Computed values

crystal, system, theory, remark, electron Schottky barrier shift (positive if the effective work function rises) [eV]
"Al_Hf in an MIM capacitor (monoclinic HfO₂(010) dielectric, Mo(110) electrodes, 5.6 extra O/nm²)", "interface 1, m-HfO₂ side, 3.3 Å from the electrode's surface plane, site bonded to 7 O, 9.4×10¹³ /cm²", LAK, one site in one model; includes another atom's leaving its site; only its sign was checked against measurements, 0.05
interstitial C in a stack of orthorhombic Hf0.5Zr0.5O2 between TiN(111) electrodes with 5.6 more O per nm², "1.4 Å from the outermost atomic plane of the electrode at interface 1, 6.3×10¹³ cm⁻²", DFT (r2SCAN), one site in one model; the defect moves or rebonds away from this site; the oxide holds a little charge at the Fermi level; only its sign was checked against measurements, 0.15
O_i in a supercell of m-HfO₂(001) between TaN(001) electrode slabs, "1.9 Å from the outermost atomic plane of the electrode at interface 1, 7.5×10¹³ cm⁻²", hybrid DFT (HSE06), one site in one model; the defect moves or rebonds away from this site; only its sign was checked against measurements, 0.02
Al_Hf in the TiN(111)–m-HfO₂(001)–TiN(111) capacitor stack, "interface 1, m-HfO₂ side, 3.1 Å from the electrode's surface plane, site bonded to 6 O, 6.3×10¹³ /cm²", DFT-PBEsol, one site in one model; the oxide holds a little charge at the Fermi level; only its sign was checked against measurements, 0.01
interstitial O in a stack of amorphous Al2O3 between TaN(001) electrodes, "2.9 Å inside the electrode from interface 1, 8.0×10¹³ per cm²", LAK, one site in one model; the defect moves or rebonds away from this site; includes a wider rearrangement of the stack; another form of the defect shifts it differently; only its sign was checked against measurements, 0.32
Cl on O's site in a stack of monoclinic HfO2(001) between Ti3AlC(001) electrodes, "2.2 Å from the electrode's outer plane at interface 1, at a site bonded to 2 Hf + 1 Ti, 7.5×10¹³ per cm²", DFT (r2SCAN), one site in one model; the defect moves or rebonds away from this site; another form of the defect shifts it differently; only its sign was checked against measurements, 0.00
interstitial nitrogen in a stack of amorphous Al₂O₃ sandwiched between Mo(110) electrodes, "1.3 Å from the outermost atomic plane of the electrode at interface 1, 8.9×10¹³ cm⁻²", hybrid DFT (HSE06), one site in one model; only its sign was checked against measurements, -0.08
O on N's site in a stack of amorphous SiO2 between TaN(001) electrodes with 4.0 more O per nm², "in the electrode's outer plane at interface 1, at a site bonded to 5 Ta, 8.0×10¹³ per cm²", DFT-PBEsol, one site in one model; only its sign was checked against measurements, -0.04